Calculations on polar orthorhombic ZrO$_{2}$ (space group 29) with cation-site Ca at 3.12% and compensating O vacancies on 1.56% of the O sublattice ((001) film, biaxial strain ε = -1%, one quasi-random cation arrangement in a Zr$_{31}$CaO$_{63}$ cell) with HSE06 on r²SCAN+rVV10 geometries (remark: not checked against measurements) yield a computed band-gap energy (counting any defect levels) of 5.04 eV.
Calculations on a Ga atom (bonded to 5 O at 1.86 to 2.06 Å) (the higher in coupling of 2 such) in non-crystalline In-Ga oxide of metal composition In:Ga = 1:2 (pristine structure from quench run 1) with HSE06 on r²SCAN geometries (remark: such values missed their lab check; a learned potential made the glass) yield a quadrupole interaction constant C_Q of the ⁷¹Ga nucleus of -16.8 MHz.
With optB88-vdW//rev-vdW-DF2, we obtain for O$_{2}$(ads) on PhEt/Ru(0001) (PhEt coverage 1.3 nm⁻²) (1.59 nm² cell, PhEt: ethylbenzene) (remark: the same calculation in rev-vdW-DF2 missed its lab check on clean surfaces; an adsorbed state may be short-lived) an adsorbate binding energy (negative = attractive) of -2.30 eV.
Calculations on the reaction Al-N + NH3 → Al-NH2 + H-N of one molecule with one Al-N bond in a-AlN (for one 1.84 Å Al–N linkage taken as typical, its attacked Al having 4 bonds to N and its outgoing N bridging 4 Al at 85°, 126° and 129° to the linkage) with PBE0-D3(BJ) on r²SCAN+rVV10 geometries (remark: the same calculation in r2SCAN+rVV10 missed its lab check on reaction energies; a learned potential made the glass; other bonds change too; the search is unsure in glasses with a metal; the attacked bond doesn't fully break; includes a lasting rearrangement of the glass) yield a ΔE$_{r}$ with respect to the isolated gas molecule and the empty glass host (exothermic if < 0) of 1.57 eV.
With HSE06 on r²SCAN geometries, we obtain for an O atom (bonded to 1 In, 1 Ga and 1 Zn at 1.82 to 2.17 Å) in low-density amorphous InGaZnO$_{4}$ (5.24 g/cm³) (pristine structure from quench run 3) (remark: such values missed their lab check; a learned potential made the glass) a ¹⁷O quadrupolar coupling constant C_Q of 4.35 MHz.
Calculations on the reaction O-H* + Ru(EtCp)(dmpd) → O-Ru(EtCp)* + Hdmpd (Ru(EtCp)(dmpd) = (2,4-dimethylpentadienyl)(ethylcyclopentadienyl)ruthenium) at a full inhibitor layer of bis(dimethylamino)dimethylsilane (bound by SiMe2(NMe2)2 + H* → SiC4H12N* + C2H7N; 2.1 per nm²) on amorphous SiO$_{2}$ surface bearing 4.1 OH groups per nm² (lateral cell area 1.45 nm², under 10 Pa of gas) with transition-state theory on r²SCAN+rVV10 (remark: not checked against measurements; one patch of a glass that a learned potential made; the slab has a lower form; with estimated vibrations) yield a log10 of the net rate per site in s⁻¹ at 150 °C, ignoring competing reactions of -14.7, a log10 of the net rate per site in s⁻¹ at 250 °C, ignoring competing reactions of -10.9 and a log10 of the net rate per site in s⁻¹ at 350 °C, ignoring competing reactions of -8.3.
Calculations on the P42/nmc tetragonal modification of HfO$_{2}$ (epitaxially strained to the (001) plane of the polar phase at -1% biaxial strain, in its own lowest-energy orientation) with GGA-PBEsol (remark: the same calculation in r2SCAN+rVV10 missed its lab check) yield an average clamped static dielectric constant of 66.1, a zero-frequency out-of-plane permittivity, strain-clamped, with in-plane fourfold axis of 99.2, a minimum principal value of the static relative permittivity tensor at fixed strain of 17.8, a middle principal static relative permittivity at fixed strain of 81.4 and a highest principal static k value at fixed strain of 99.2.
Calculations on the gas-phase oxidative addition Ir(hfac)(CO) + H2 → IrH2(hfac)(CO) (hfac: hexafluoroacetylacetonate) with r²SCAN-D4//ωB97X-D3(BJ) (remark: the same calculation in ωB97M-V missed its lab check on transition metals' reaction enthalpies) yield a reaction enthalpy ΔH$_{r}$ (298 K) of -200.0 kJ/mol.
With HSE06+rVV10 on r²SCAN+rVV10 geometries, we obtain for single Ta atom on freestanding 1T-TiS$_{2}$ monolayer with two S vacancies at nearest sites on opposite faces (remark: not checked against measurements; the empty opening is metastable; assumes that the spin changes freely; a lower state that displaces an atom of the sheet isn't counted) an activation energy for penetration of the sheet from its lowest-energy site of 1.78 eV.
Calculations on interstitial H in a non-crystalline In-Ga-Zn mixed oxide (In:Ga:Zn = 3:2:1 by moles of metal) (independent structural model 2 with 174 atoms) with r²SCAN + transition-state theory (remark: a learned potential made the glass; the activation energy is too high, to judge by measurements) yield an activation energy E$_{a}$ for diffusion of the defect with charge +1 between 100 and 400 °C of 1.03 eV and a common logarithm of the pre-exponential diffusion constant D₀ in cm² s⁻¹, charge state +1, 100 to 400 °C of -1.9.
Calculations on the reaction Si-H* + Ru(C6H6)(chd) → Si-Ru(chd)(C6H6·H)* (Ru(C6H6)(chd) = (benzene)(1,3-cyclohexadiene)ruthenium) on Si(100)-(2×1), with one H on each dimer atom (1.18 nm² cell, gas at 10 Pa) with transition-state theory on rev-vdW-DF2//r²SCAN+rVV10 (remark: this method missed its lab check on sticking probabilities; a higher saddle may lie on the way; a lower path may exist; an unconfirmed saddle) yield an Arrhenius activation energy of the surface reaction starting from the adsorbed state at 250 °C of 0.85 eV, a log10(k/s⁻¹) from the adsorbed state at 250 °C of 4.5, a log10 of the backward rate constant (s⁻¹) at 250 °C of 6.8 and a log10 of the forward turnover frequency in s⁻¹ at 250 °C, neglecting the reverse reaction of -4.3.
With ωB97M-V/SMD//B3LYP-D4 with no outer waters, we obtain for [Fe(C$_{3}$H$_{6}$NO$_{3}$)(H$_{2}$O)$_{4}$]²⁺ in aqueous solution (octahedral, sextet, ligand bound by 1 alcohol O and 1 carboxyl O, protonated at amine N; ligand, in any protonation state: L-serinate) a Wiberg bond order from Fe to the ligand's alcohol O of 0.68, a Fe–O(carboxyl) Wiberg bond index of 0.33, a WBI_min(Fe–OH2) of 0.16 and a highest Wiberg bond index (WBI) between Fe and a coordinated water molecule of 0.21.
Calculations on the transition state for diffusion of O into the Si-terminated Mo3Si(110) surface (1.5 O atoms/nm², between its most stable site up to 2.15 Å deep and that 2.15 to 4.3 Å deep) with rev-vdW-DF2 yield a maximum displacement of the host atoms of 0.46 Å and a strain energy in the host matrix of 1.51 eV.
With LDA on r²SCAN geometries, we obtain for slip along [001] on the (100) plane of ruthenium monosilicide (Pm$\bar{3}$m, no. 221) (remark: not checked against measurements) a γ$_{us}$ (normal relaxation only) of 1387 mJ/m².
Calculations on a C atom (bonded to H, C and N, and to Rh of the surface; one of 2 alike) of intact adsorbed pyrrole on pristine Rh(111) (surface coverage 1.01 nm⁻²) with RPBE ΔSCF on r²SCAN+rVV10 geometries (remark: not checked against measurements) yield a core-level C 1s binding-energy shift (relative to C bonded to H, N and C in gaseous pyrrole, after adding the adsorbate-free surface's work function) of -0.40 eV.
With r²SCAN, we obtain for Ca-doped, O-deficient tetragonal Hf$_{0.5}$Zr$_{0.5}$O$_{2}$ (P42/nmc) with Ca on 6.25% of cation sites and compensating vacancies on 3.12% of O sites (ε$_{xx}$ = ε$_{yy}$ = 0% referred to the polar phase's (001) plane, this phase's own lowest-energy orientation, one SQS realization, Hf$_{15}$Zr$_{15}$Ca$_{2}$O$_{62}$) (remark: the same calculation in r2SCAN+rVV10 missed its lab check; the tetragonal cell is distorted, and is tetragonal only on average) an average clamped static dielectric constant of 34.0, a zero-frequency out-of-plane permittivity, strain-clamped, with in-plane fourfold axis of 41.4, a minimum principal value of the static relative permittivity tensor at fixed strain of 24.4, a middle principal static relative permittivity at fixed strain of 30.9 and a highest principal static k value at fixed strain of 46.6.
Calculations on interstitial H in a non-crystalline In-Ga-Zn mixed oxide (In:Ga:Zn = 3:1:2 by moles of metal) (charge state -1, H bonded to Zn (1.74 Å) and In (1.75 Å), closest O 2.24 Å away from H) with r²SCAN (remark: a learned potential made the glass; this method's wavenumbers just missed their lab check) yield a highest-frequency H vibrational mode (harmonic) of 1830 cm^-1 and a Bader charge of H of -0.39 e.
With r²SCAN+rVV10, we obtain for ZrO$_{2}$:Ge (polar orthorhombic, Pca2_1) with Ge on 3.12% of cation sites and 3.12% of O sites vacant, the vacancies uncompensated (unstressed, one Zr$_{31}$GeO$_{62}$ SQS, uniform polarization inversion, polar → tetragonal → reversed polar) (remark: not checked against measurements) a polarisation switching barrier of 33.5 meV per formula unit, an end-point energy difference of the switching path (final minus initial) at fixed dopant arrangement of 27.2 meV per formula unit and a P$_{sp}$ (half the switching charge along c) of 47.3 μC/cm2.
Calculations on a Cl atom (bonded to 3 Cu of the surface; one of 3 alike) of reacted PCl3 (split into P (on Cu) and 3 × Cl (on Cu)) on pristine Cu(111) (surface coverage 1.14 nm⁻²) with r²SCAN+rVV10 (remark: other products may be lower) yield a d$_{min}$(Cl_ads–Cu_surf) of 2.32 Å, a longest Cl–Cu bond length to the surface of 2.40 Å and a height h above the top non-H atom of the adsorbate-free slab of 1.9 Å.
Calculations on antipolar orthorhombic (Pbca) ZrO2 with Ga on 3.12% of the cation sites and F on 1.56% of the anion sites (stress-free, one quasi-random Zr31GaO63F cell) with LDA (remark: not checked against measurements) yield a shortest axis of the pseudocubic unit cell of 4.981 Å, an intermediate-length cell edge in the pseudocubic setting of 5.026 Å and a longest pseudocubic axis of 5.206 Å.
Calculations on the gas-phase dissociative ionization e⁻ + BCl(OH)2 → BCl(OH)⁺ + OH + 2 e⁻ with r²SCAN-D4//ωB97X-D3(BJ) (remark: not checked against measurements) yield a thermochemical reaction threshold ΔE(0 K) of 13.24 eV.
Calculations on the Na–Cr pair (neutral atoms, isolated) (lowest-lying state found, classical elastic scattering, repulsive part of the interaction, Cr initially at rest, vs. Na lab kinetic energy) with scalar-relativistic r²SCAN (remark: not checked against measurements) yield a S$_{n}$(E = 144 eV) of 175 eV Å², a S$_{n}$(E = 433 eV) of 278 eV Å², a S$_{n}$(E = 1442 eV) of 425 eV Å² and a S$_{n}$(E = 4326 eV) of 575 eV Å².
With r²SCAN, we obtain for monoclinic (P21/c) HfO2 with Gd on 6.25% of the cation sites, Ti on 3.12% of the cation sites and compensating vacancies on 1.56% of the O sites (stress-free, one quasi-random Hf29Gd2TiO63 cell) (remark: not checked against measurements) an average high-frequency dielectric constant ε$_{∞}$ of 4.54.
With HSE06 on r²SCAN geometries, we obtain for a Zn atom (bonded to 4 O at 1.93 to 2.08 Å) in amorphous InGaZnO_x (In/Ga/Zn molar ratio 1/3/6) (pristine structure from quench run 4) (remark: such values missed their lab check; a learned potential made the glass) a C_Q(⁶⁷Zn) of 19.3 MHz.
Calculations on B at the Σ11 (113)[1-10] symmetric tilt grain boundary in fcc Ir (interstitial, 8.16 solute atoms per nm²) with r²SCAN yield a nearest-neighbour B–Ir spacing (minimum) of 2.12 Å, a Bader charge q$_{B}$ of the B impurity of 0.39 e and an additional expansion perpendicular to the boundary plane vs. the clean boundary of 0.38 Å.
Calculations on a Ga atom (bonded to 4 O; 3.84 Å from the defect) at interstitial H (charge -1; as a hydroxyl; nearest metals In at 2.5 Å, In at 2.7 Å, In at 2.7 Å, In at 2.7 Å and In at 2.8 Å) in non-crystalline In-Ga oxide of metal composition In:Ga = 3:1 with r²SCAN (remark: such values missed their lab check; a learned potential made the glass; it may ionize in a larger cell; metals trap two of the electrons, and in HSE06 such forms are almost never as stable as charge +1) yield a quadrupole interaction constant C_Q of the ⁷¹Ga nucleus of 18.5 MHz and an asymmetry parameter η of the electric field gradient tensor of 0.71.
With r²SCAN, we obtain for two MnP-type NiSi(010) electrodes joined by 7 F atoms per nm² (written bottom/top, parallel close-packed rows) (remark: an idealized interface; a lower structure may exist) a mean Bader partial charge of F in the interlayer of -0.90 e, a nearest-neighbour F–Si spacing (minimum) of 1.61 Å and a nearest-neighbour F–Ni spacing (minimum) of 2.03 Å.
Calculations on the ligand transfer F* + SiHCl(CH3)2 → H* + SiFCl(CH3)2, which hands H to a top Al atom (originally bonded to 2 O and 2 F) on F-covered amorphous Al$_{2}$O$_{3}$ (7.2 F atoms/nm²) (surface unit cell of 1.11 nm²) with r²SCAN+rVV10 (remark: this method missed its lab check on barriers; one patch of a glass that a learned potential made; the barrier may be largely the molecule's release from another site; the surface is metastable, as it has a lower form) yield an E(TS) − E(adsorbed state) of 1.18 eV, a transition-state energy relative to the separated reactants of 0.31 eV, an activation energy of the reverse reaction, measured from the adsorbed products of 0.59 eV and an effective activation energy E$_{a}$,eff (largest uphill climb from any state to a later one, desorption included) of 1.22 eV.
Calculations on the attack of aqueous F⁻, accompanied by NH$_{4}$⁺, on SiGe (modeled by the SiH$_{2}$(GeH$_{3}$)-GeH$_{3}$ cluster) with rupture of the Si–Ge bond (3 additional explicit water molecules, 1 M preassociated etchant, direct pathway without adduct formation) with r²SCAN-D4/SMD//B3LYP-D4 (remark: this method missed its lab check; the change with temperature is unreliable; rough, as its top isn't a saddle; a lower path may exist; ωB97M-V's barriers for Ge and SiGe are far above those from measured etch rates) yield a log10 of the Eyring rate constant per bond (s⁻¹) at 80 °C and 1 M preassociated etchant of -3.5.
With harmonic transition-state theory on r²SCAN+rVV10//rev-vdW-DF2, we obtain for the surface dissociation step CH$_{2}$NH* + * → CHNH* + H* on N/Ti-terminated TiN(100) (remark: the same calculation in rev-vdW-DF2 missed its lab check on barriers) a log10 k$_{f}$(200 °C) in s⁻¹ of 0.7, a log10 k$_{f}$(300 °C) in s⁻¹ of 2.5, a log10 k$_{f}$(400 °C) in s⁻¹ of 3.8, a log10 k$_{b}$ (s⁻¹ per site, unit coverages) at 300 °C of 6.3 and a log10 of the reactive sticking coefficient at 300 °C of -4.4.
With PBE0-D3(BJ)/SMD//B3LYP-D4, we obtain for HBr attack on a Ga(OH)$_{2}$(H$_{2}$O)-NH$_{2}$ cluster representing GaN with Ga–N bond rupture in aqueous medium (3 extra explicit H2O, [preassociated etchant] = 1 M, via initial coordination of the entering group to the metal) (remark: this method missed its lab check; includes the metal's uptake of water; the metal may hold too few waters) a ΔG of the reactant complex vs. separated reactants (25 °C) of -22.3 kJ/mol, a ΔG$_{TS1}$ relative to the sum of the isolated reactants (Ga–Br bond making, T = 25 °C) of -12.5 kJ/mol, a relative free energy of the pre-cleavage intermediate carrying a new non-aqua ligand on the metal (25 °C, sum of isolated reactants set to zero) of -28.4 kJ/mol, a G(TS2) − G(separated reactants) for the Ga–N bond-breaking step at 25 °C of 14.1 kJ/mol and a ΔG(separated reactants → product complex) at 25 °C of -34.5 kJ/mol.
With HSE, we obtain for V_O near the a-Al$_{2}$O$_{3}$/a-In$_{3}$GaZn$_{2}$O$_{8}$ interface (a-Al$_{2}$O$_{3}$ side, 4.2 Å from interface 1, site with 3 Al nearest neighbors) (remark: one site in one model; not converged with the cell's size; a lower structure may be missing; this method missed its lab check) a defect effective U parameter centered on charge state +1 of -0.32 eV.